| compound | symmetry | case | theory | remark | result | observed |
|---|---|---|---|---|---|---|
| Pb3O2(OH)2 | P-421c | - | vdW-DF-cx | - | density 7.76 g/cm³; energy above competing phases 5 meV/atom | density = 7.41 g/cm³ |
| SrO | P63/mmc | - | a calculation of effective masses (r2SCAN on HSE06's structure, without spin-orbit coupling) | - | density-of-states mass of the electrons 0.42 mₑ; density-of-states mass of the holes 2.28 mₑ; mean hole mass 1.14 mₑ; electrons' least distance to the next band, among the states near their edge 3.59 eV; electron mass in the lightest direction 0.38 mₑ; electron mass in the heaviest direction 0.53 mₑ | SrO (Fm-3m): electron mass = 0.77 m_e (polaron, Hall mobility) |
| KBa2Au4 | I-42d | - | r²SCAN | - | net magnetic moment 0.00 μB per atom | - |
| Ti4Ge2N3 | P63/mmc | (0001) surface, slab: large | RPBE | - | adsorption energy of CO by RPBE -0.09 eV | - |
| SrBON | R3c | gap: HSE06, wavelength: 589, thickness: 500 | r2SCAN with independent particles and HSE06's gap | - | spread of the onset of absorption between polarisations 0.01 eV; absorption coefficient at 589 nm 0.00 per μm; limiting solar efficiency of a film 500 nm thick 0.0 %; electronic permittivity by independent particles 3.46; Abbe number 38.9 | - |
| CeTh3O8 | Pm-3m | - | HSE | - | calculated least direct gap 3.53 eV; calculated band gap with spin-orbit coupling 3.33 eV | - |
| Sc17RuTaMo2O36 | P1 | - | r²SCAN | the magnetic order is undecided | net magnetic moment 0.07 μB per atom | - |
| NiCuGeAs | R-3m | - | r2SCAN+rVV10 | - | formation energy 0.04 eV per atom | - |
| Au2Ti4N3 | P-3m1 | - | r²SCAN | - | density 9.56 g/cm³; energy above competing phases 33 meV/atom; cohesive energy 5.86 eV/atom; states at Fermi level 0.56 per eV per atom | - |
| SmTaON2 | Pmn21 | - | r²SCAN | - | shear modulus 113 GPa; Young's modulus 289 GPa | - |
| Rb2Os2O9 | P-1 | - | r²SCAN | - | density 5.19 g/cm³; energy above competing phases -19 meV/atom; cohesive energy 4.62 eV/atom | - |
| Ca2MgRe3 | P63/mmc | - | r²SCAN | - | bulk modulus 126 GPa | - |
| Mg8CdMo15O32 | Cm | - | r2SCAN+U | - | bulk modulus 154 GPa | - |
| Ca3Cd2O5 | C2/m | - | G0W0 from r2SCAN, before the exciton | - | calculated band gap by G0W0, before the exciton 3.47 eV | - |
| CoB | I41/amd | - | r²SCAN | - | formation energy -0.25 eV per atom | - |
| WC-type HfS | P-6m2 | (0001) surface | r²SCAN | - | work function 5.02 eV | - |